First-principles data

Ag1 Ba2 Cu1 S4 in #123
functional: HSE06
remark: without LO-TO splitting
highest zone-center phonon: 289 cm⁻¹